{"compound": "loss of one H atom from adsorbed CH3CH(CH3)CH(CH3)CH3 to the Ru(0001) surface, leaving CH3CH(CH3)C(CH3)CH3* and H*", "method": "RPBE//rev-vdW-DF2", "remark": "the reactant is unbound in this method, so this means little", "ETS − EIS, with the adsorbed reactant as initial state [eV]": 1.35}
{"compound": "interstitial molecular O2 in amorphous In-Ga-Zn-O with In:Ga:Zn of 2:1:1", "system": "at a site beside a void where it rests at charge 0 as a triplet O2 molecule, with O bonded to In at 2.54 Å, In at 2.57 Å, and O bonded to no metal", "method": "DFT-HSE06", "remark": "a learned potential made the glass; not checked against measurements, and a related check on crystals missed; one site in one model", "charge-state transition level (0/-) under the CBM [eV]": 0.93}